First-principles data

At the DFT-PBEsol level, tetragonal TlInTe2 in I4/mcm (-3% biaxial strain in the (100) plane, other dimensions held) shows a strain energy Es of 14.07 meV per atom and an average in-plane normal stress (+ tensile, − compressive) of -2.523 GPa.
According to SevenNet-0 (machine-learned potential), tetragonal Y₃ZnGa₂ in I4/mmm, no. 139 (+1.5% biaxial strain in the (001) plane) has a strain energy Es of 2.174 meV per atom and an average in-plane normal stress (+ tensile, − compressive) of 1.009 GPa.
At the rSCAN level, orthorhombic BaSrZr₂O₆ in Imm2, no. 44 (+2% uniaxial strain along [100], other dimensions held) shows a strain energy Es of 4.587 meV per atom and a uniaxial tensile stress (negative in compression) of 5.436 GPa.
According to DFT-r2SCAN, GaIn3N2Sb2 in Pm (+2.4% uniaxial strain along [001], other dimensions held) (remark: doubtful) has a strain energy Es of 2.003 meV per atom.
According to PET-OMat-S+D3(BJ) (machine-learned potential), tetragonal Mg₂HgZnS₄ in I-42m, no. 121 (+1.5% shear strain between [100] and [001]) has a strain energy Es of 0.435 meV per atom and a stress in shear of 0.421 GPa.
According to GFN1-xTB (tight binding), tetragonal Sn₂Si₅C in I-4, no. 82 (+3.6% biaxial strain in the (001) plane, other dimensions held) has a strain energy Es of 34.16 meV per atom and an average in-plane normal stress (+ tensile, − compressive) of 6.955 GPa.
According to DFT-HSE06, hexagonal Hf₂S in P6₃/mmc, no. 194 (+2.25% shear strain between [0001] and [11-20]) has a strain energy Es of 3.420 meV per atom and a stress in shear of 2.511 GPa.
At the DFT-PBEsol level, CaPdBN in P4/nmm (+1% biaxial strain in the (110) plane) (remark: doubtful) shows a strain energy Es of 2.392 meV per atom.
According to DFT-PBEsol, tetragonal Ti₄NiRh in P4/mmm, no. 123 (-1% biaxial strain in the (001) plane) has a strain energy Es of 2.651 meV per atom and an average in-plane normal stress (+ tensile, − compressive) of -2.455 GPa.
According to PET-OMat-S (machine-learned potential), rhombohedral CsHgN₃O₆ in R3, no. 146 (-4.5% biaxial strain in the (0001) plane) has a strain energy Es of 7.769 meV per atom and an average in-plane normal stress (+ tensile, − compressive) of -1.734 GPa.
At the MACE-MPA-0 (machine-learned potential) level, monoclinic Li₂AgAsSeS₃ in Cm, no. 8 (+2.4% biaxial strain in the (100) plane, other dimensions held) shows a strain energy Es of 5.374 meV per atom and an average in-plane normal stress (+ tensile, − compressive) of 1.507 GPa.
According to DFT-r2SCAN, rhombohedral HfTaC₂ in R-3m, no. 166 (-3% biaxial strain in the (10-10) plane) (remark: doubtful) has a strain energy Es of 46.07 meV per atom.
According to PET-OMat-S (machine-learned potential), orthorhombic In₄GaP₃As₂ in Imm2, no. 44 (+1% biaxial strain in the (001) plane) has a strain energy Es of 1.324 meV per atom and an average in-plane normal stress (+ tensile, − compressive) of 0.766 GPa.
At the DFT-HSE06 level, hexagonal MoGe₂ in P6₂22, no. 180 (+0.75% biaxial strain in the (0001) plane) shows a strain energy Es of 1.773 meV per atom and an average in-plane normal stress (+ tensile, − compressive) of 2.507 GPa.
According to BLYP, rhombohedral MgPb₃S₃Se in R3m, no. 160 (+4.5% biaxial strain in the (0001) plane) has a strain energy Es of 25.74 meV per atom and an average in-plane normal stress (+ tensile, − compressive) of 3.176 GPa.
According to rigid-ion Morse (force field), gahnite (ZnAl₂O₄) (+0.5% uniaxial strain along [110]) has a strain energy Es of 0.175 meV per atom and a uniaxial tensile stress (negative in compression) of 1.189 GPa.
At the PET-MAD-S 1.6 (machine-learned potential) level, NiGe in P213 (-2% uniaxial strain along [111]) shows a strain energy Es of 1.635 meV per atom and a uniaxial tensile stress (negative in compression) of -1.934 GPa.
According to PET-OMat-S (machine-learned potential), anatase TiO2 in I41/amd (-3% biaxial strain in the (001) plane, other dimensions held) has a strain energy Es of 34.59 meV per atom and an average in-plane normal stress (+ tensile, − compressive) of -17.03 GPa.
According to PET-OMat-S (machine-learned potential), Y2Co4Si3P in P4mm (-1% uniaxial strain along [110]) has a strain energy Es of 0.994 meV per atom and a uniaxial tensile stress (negative in compression) of -2.291 GPa.
At the PET-OMat-S (machine-learned potential) level, tetragonal Ti₃Cu₄ in I4/mmm, no. 139 (+0.75% uniaxial strain along [110]) shows a strain energy Es of 0.437 meV per atom and a uniaxial tensile stress (negative in compression) of 1.401 GPa.
According to DFT-PBEsol, tetragonal Ca₂Au₅Al₂ in P4/mmm, no. 123 (+0.5% biaxial strain in the (100) plane) has a strain energy Es of 0.360 meV per atom and an average in-plane normal stress (+ tensile, − compressive) of 0.468 GPa.
At the DFT-PBEsol level, orthorhombic Co₅Ge₃ in Cmmm, no. 65 (+2.4% biaxial strain in the (010) plane) (remark: doubtful) shows a strain energy Es of 13.46 meV per atom.
According to rev-vdW-DF2, monoclinic Pb₄Bi₄Se₅Te₅ in Pm, no. 6 (+1.6% biaxial strain in the (001) plane) has a strain energy Es of 3.093 meV per atom and an average in-plane normal stress (+ tensile, − compressive) of 1.003 GPa.
According to MACE-MPA-0 (machine-learned potential), orthorhombic Hf₂Nb₃MoN₆ in Amm2, no. 38 (-3% biaxial strain in the (001) plane, other dimensions held) has a strain energy Es of 39.15 meV per atom and an average in-plane normal stress (+ tensile, − compressive) of -20.88 GPa.